Computed values

HSE06 on r²SCAN geometries gives a Ga atom (bonded to 4 O; 3.03 Å from the defect) at interstitial H (charge -1; as H on metal; nearest metals Ga at 1.5 Å, Ga at 3.0 Å, Ga at 3.1 Å, Ga at 3.1 Å and Ga at 3.2 Å) in amorphous Ga2O3 (remark: such values missed their lab check; a learned potential made the glass; usually not the lowest form at this charge) a quadrupole coupling C_Q of ⁷¹Ga of -27.2 MHz.

LAK on r²SCAN geometries gives a Ga atom (with a share of the trapped electrons; neighbours O at 1.89, 1.92, 2.09 and 2.28 Å; nearest metal In at 3.01 Å; 1.72 Å from the defect) at an O vacancy (charge 0; the missing O was bonded to 2 In and 1 Ga; nearest metals Ga at 1.7 Å, In at 2.0 Å, In at 2.5 Å, Zn at 2.9 Å and In at 3.0 Å) in amorphous InGaZnO4 generated with a cooling rate of 270 K/ps (remark: such values missed their lab check; a learned potential made the glass) a quadrupole coupling C_Q of ⁷¹Ga of 18.0 MHz and a field-gradient asymmetry η of 0.51.

r2SCAN gives a Ga atom (bonded to 5 O; 2.72 Å from the defect) at interstitial H (charge +1; as a hydroxyl; nearest metals Ga at 2.4 Å, Zn at 2.5 Å, Zn at 2.5 Å, Ga at 2.7 Å and Ga at 2.8 Å) in amorphous Ga-Zn-O with Ga:Zn = 2:1 (remark: such values missed their lab check; a learned potential made the glass) a quadrupole coupling C_Q of ⁷¹Ga of 12.0 MHz and a field-gradient asymmetry η of 0.74.

r2SCAN predicts that a Ga atom (bonded to 5 O; 3.54 Å from the defect) at interstitial H (charge -1; as H on metal; nearest metals Zn at 1.6 Å, Ga at 1.8 Å, Zn at 2.8 Å, Zn at 2.9 Å and Ga at 2.9 Å) in amorphous oxide with a metal composition of In:Ga:Zn = 1:3:2 (remark: such values missed their lab check; a learned potential made the glass; usually not the lowest form at this charge; the sign means little, as η is near 1) has a quadrupole coupling C_Q of ⁷¹Ga of 20.5 MHz and a field-gradient asymmetry η of 0.99.

LAK on r²SCAN geometries gives a Ga atom (with a share of the trapped electrons; neighbours O at 1.88, 1.93 and 1.94 Å; nearest metal Ga at 2.47 Å; 2.36 Å from the defect) at interstitial H (charge -1; as a hydroxyl; nearest metals Ga at 2.4 Å, Ga at 2.4 Å, Zn at 2.9 Å, Ga at 2.9 Å and Ga at 3.3 Å) in amorphous Ga-Zn-O with Ga:Zn = 5:1 (remark: such values missed their lab check; a learned potential made the glass; metals trap two of the electrons, and in HSE06 such forms are almost never as stable as charge +1) a quadrupole coupling C_Q of ⁷¹Ga of -27.0 MHz and a field-gradient asymmetry η of 0.60.

HSE06 on r²SCAN geometries predicts that a Ga atom (bonded to 5 O at 1.85 to 2.07 Å) in amorphous In-Ga-O with In:Ga = 1:1 (pristine structure from quench run 1) (remark: such values missed their lab check; a learned potential made the glass; the sign means little, as η is near 1) has a quadrupole coupling C_Q of ⁷¹Ga of -18.5 MHz.

HSE06 on r²SCAN geometries predicts that a Ga atom (bonded to 4 O; 3.11 Å from the defect) at interstitial H (charge +1; as a hydroxyl; nearest metals In at 2.6 Å, In at 2.8 Å, In at 2.9 Å, In at 3.0 Å and Ga at 3.1 Å) in amorphous oxide with a metal composition of In:Ga:Zn = 2:2:1 (remark: such values missed their lab check; a learned potential made the glass; the sign means little, as η is near 1) has a quadrupole coupling C_Q of ⁷¹Ga of -10.9 MHz.

HSE06 on r²SCAN geometries gives a Ga atom (bonded to 5 O; 3.21 Å from the defect) at an O vacancy holding one H (charge +1; as H on metal; the missing O was bonded to 3 Ga; nearest metals Ga at 1.8 Å, Ga at 2.3 Å, Ga at 2.8 Å, Ga at 3.0 Å and Ga at 3.1 Å) in amorphous oxide with a metal composition of In:Ga:Zn = 1:4:1 (remark: such values missed their lab check; a learned potential made the glass) a quadrupole coupling C_Q of ⁷¹Ga of 7.4 MHz.

r2SCAN predicts that a Ga atom (bonded to 4 O at 1.84 to 1.88 Å) in amorphous oxide with a metal composition of In:Ga:Zn = 4:2:3 (pristine structure from quench run 3) (remark: such values missed their lab check; a learned potential made the glass) has a quadrupole coupling C_Q of ⁷¹Ga of 17.8 MHz and a field-gradient asymmetry η of 0.26.

LAK on r²SCAN geometries gives a Ga atom (bonded to 4 O; 3.52 Å from the defect) at interstitial H (charge -1; as H on metal; nearest metals Zn at 1.7 Å, Ga at 1.7 Å, Zn at 2.9 Å, Zn at 3.0 Å and In at 3.3 Å) in amorphous In-Ga-Zn oxide (In:Ga:Zn = 1:1:2) (remark: such values missed their lab check; a learned potential made the glass; usually not the lowest form at this charge; includes a lasting rearrangement of the glass) a quadrupole coupling C_Q of ⁷¹Ga of 7.6 MHz.

HSE06 on r²SCAN geometries predicts that a Ga atom (bonded to 5 O; 3.41 Å from the defect) at an O vacancy holding two H (charge 0; as two H on metals; the missing O was bonded to 1 In and 2 Ga; nearest metals Ga at 1.9 Å, In at 2.4 Å, In at 3.1 Å, Ga at 3.3 Å and Ga at 3.4 Å) in amorphous In-Ga-O with In:Ga = 1:2 (remark: such values missed their lab check; a learned potential made the glass; includes a lasting rearrangement of the glass) has a quadrupole coupling C_Q of ⁷¹Ga of -14.9 MHz.

LAK on r²SCAN geometries predicts that a Ga atom (bonded to 4 O at 1.82 to 1.90 Å) in amorphous In-Ga-O with In:Ga = 2:1 (pristine structure from quench run 2) (remark: such values missed their lab check; a learned potential made the glass) has a quadrupole coupling C_Q of ⁷¹Ga of 16.7 MHz.